formula & space group & method & result \\
\hline
trigonal MgBe$_{2}$(PO$_{4}$)$_{2}$ & P$\bar{3}$c1, No. 165 & r²SCAN & heat of formation -2.7 eV atom⁻¹ \\
orthorhombic IrGaSn$_{2}$ & Cmce, No. 64 & r²SCAN & calculated E$_{gap}$ 0.0 eV \\